Calculations on a neutral Au vacancy (next to 4 Ag and 8 Au) in Au₃Ag₂ (#139) (supercell size: 25 atoms) with GGA-PBEsol yield a density of electronic states g(E) within roughly 0.4 eV on either side of the Fermi level of 0.253 states/eV per atom.

With GGA-PBEsol, we obtain for ZrTi₂Pd₄Sb₄ (#121) an electron effective mass of 0.75 m0.

Calculations on the (11-20) surface of Ba6Pd2Zn (P-31m) (15.7 Å film) with HSE yield a density of electronic states g(E) within roughly 0.2 eV on either side of the Fermi level of 0.584 states/eV per atom.

Calculations on a 2D form of Mo₂ReS₅Te (#8) (thickness 1 layer) with r²SCAN+D3(BJ) yield a theoretical energy gap of 0.00 eV.

Calculations on CsCl-type YbIr(110) surface (film 11.6 angstroms in thickness) with HSE yield a theoretical energy gap of 0.00 eV.

With SevenNet-0 (machine-learned potential), we obtain for YLu₃Sc₄In₄O₂ (#38) a polycrystalline transverse sound velocity of 1.739 km/s and an elastic-constant Debye temperature TD of 206.8 K.

Calculations on MgZn₂HgSe₂Te₂ (#6) with GGA-PBEsol yield a formation energy per atom of -0.52 eV atom⁻¹.

With GGA-PBEsol, we obtain for FeSeO (#14) a minimum interatomic distance of 1.970 angstrom.

With GGA-PBEsol, we obtain for Si on the N site (site 1 of 3) in InGa₃Al₂N₆ (#5) (on 1 of 18 sublattice sites) a theoretical largest eigenvalue gap in the neighborhood of the Fermi level of 0.639 eV and a theoretical HOMO-LUMO gap of 0.131 eV.

With r²SCAN, we obtain for RuCo₃Ni₃ (#107) a lattice parameter a of 2.502 angstrom, a lattice constant c of 24.89 angstrom, a D_calc of 9.674 g/cm^3, an avg. NN distance rNN of 2.471 angstrom and an average distance d_avg from Ru to the 12 nearest atoms of 2.565 angstrom.

With GGA-PBEsol, we obtain for a (10-10) film of Ti6NiAs2 (about 12 Å thick (on the ordered crystal's own axes), with Hf for the outermost Ti) (remark: doubtful) a work function Φ of 3.85 eV.

Calculations on P substituting for Si (site 5 of 5) in Ge5Si5C2 (P1) (1 in 10) with vdW-DF2 yield a density of electronic states g(E) within roughly 0.4 eV on either side of the Fermi level of 0.224 states/eV per atom.

With r²SCAN+rVV10, we obtain for Hf on the Ti site in TiTaWRu (#99) (on 1 of 8 sublattice sites) a density of electronic states g(E) within roughly 0.4 eV on either side of the Fermi level of 0.536 states/eV per atom.

With r²SCAN+D4, we obtain for B₄CO₄(110) surface (#82) (film 8.1 angstroms in thickness) an EA of 2.51 eV.

Calculations on Cr on the Mo site (next to 6 Se) in a sheet of NbMo₂Se₄Te₂ (on 1 of 6 sublattice sites) with GGA-PBEsol (remark: doubtful: the cells may differ in a second way, such as a distortion that only some of them made, so their differences needn't come from the stated change) yield a density of electronic states g(E) within roughly 0.4 eV on either side of the Fermi level of 0.459 states/eV per atom.

With GGA-PBEsol, we obtain for a neutral Hf vacancy (site 4 of 4) in Hf₈Al₄CN₃ (#164) (supercell size: 48 atoms) a density of electronic states g(E) within roughly 0.4 eV on either side of the Fermi level of 0.349 states/eV per atom.

With TM, we obtain for Se on the Co site in PtCoO₂ delafossite (on 1 of 7 sublattice sites) a density of electronic states g(E) within roughly 0.4 eV on either side of the Fermi level of 0.445 states/eV per atom.

Calculations on a neutral He interstitial in Nb₂SC MAX phase (supercell size: 32 atoms) with rSCAN yield a density of electronic states g(E) within roughly 0.4 eV on either side of the Fermi level of 0.414 states/eV per atom.

Calculations on Fe substituting for Co (next to 6 Co and 8 Mn) in Mn4Co5Ga (P4/mmm) (1 in 20) with r²SCAN (remark: doubtful) yield a density of electronic states g(E) within roughly 0.4 eV on either side of the Fermi level of 0.727 states/eV per atom, a spin polarization near the Fermi level of 43.24 %, a total spin magnetic moment of the cell of 66.9 μB and a maximum site-projected spin moment of 3.187 μB.

With GGA-PBEsol, we obtain for MgPb₂Sn₂Te₅ (#8) a theoretical energy gap of 0.29 eV.

With GGA-PBEsol, we obtain for BaAuAl₂Ge(100) surface (#107) (film 8.9 angstroms in thickness) a surface energy γ of 0.96 J m⁻².

Calculations on a (110) film of Co3Pt2Al (about 8 Å thick ({110} on the underlying tetragonal axes)) with r²SCAN yield a work function Φ of 4.72 eV.

Calculations on a neutral La vacancy in LaRhAl₅ (#123) (relative to the pure elements, supercell of 28 atoms) with PET-OMat-S (machine-learned potential) yield a formation energy of 2.88 eV.

With r²SCAN, we obtain for cubic Laves phase TaCo₂ a density of electronic states g(E) within roughly 0.4 eV on either side of the Fermi level of 1.010 states/eV per atom, a spin polarization near the Fermi level of 5.00 % and a maximum site-projected spin moment of 1.459 μB.

Calculations on a neutral F vacancy (site 1 of 3) in a sheet of Ge₂SnF₈ (supercell size: 33 atoms) with HSE yield a theoretical largest eigenvalue gap in the neighborhood of the Fermi level of 2.107 eV, a theoretical HOMO-LUMO gap of 1.801 eV, a total spin magnetic moment of the cell of 1 μB and a maximum site-projected spin moment of 0.218 μB.

With GGA-PBEsol, we obtain for Ta on the W site in WMo₂Al (#131) (on 1 of 8 sublattice sites) a density of electronic states g(E) within roughly 0.4 eV on either side of the Fermi level of 0.410 states/eV per atom.

With optPBE-vdW, we obtain for MgIrGe (#129) a density of electronic states g(E) within roughly 0.4 eV on either side of the Fermi level of 0.385 states/eV per atom.

Calculations on YGaGe(112̄0) surface (#156) (film 8.2 angstroms in thickness) with r²SCAN yield an avg. NN distance rNN of 2.685 angstrom, a vertical distance between the film's topmost and bottommost nuclei of 7.066 angstrom and a minimum interatomic distance of 2.431 angstrom.

Calculations on a film with its surfaces parallel to the (001) planes of TlCO₂H (around 9 angstroms thick, outermost oxygen swapped out for selenium) with HISS yield an ionisation energy of 6.47 eV.

Calculations on W on the Nb site in Ti₃NbN (#166) (on 1 of 7 sublattice sites) with DFT-LDA (remark: doubtful: it includes the strain energy of another functional's geometry) yield a substitution energy of 0.20 eV.

With r²SCAN, we obtain for a neutral Hf vacancy (next to 3 C and 3 N) in Hf₂TaC₂N (#156) (supercell size: 54 atoms) a density of electronic states g(E) within roughly 0.4 eV on either side of the Fermi level of 0.211 states/eV per atom.

With rMS-RPBEl, we obtain for MnNiSe₃(101̄1) surface (#148) (film 10.1 angstroms in thickness) (remark: doubtful) a magnetization M of 0.46 μB/atom.